Q: What does PBEsol give for G-phase Ti6Ni7Al16?
A: The formation enthalpy is -0.6 eV atom⁻¹.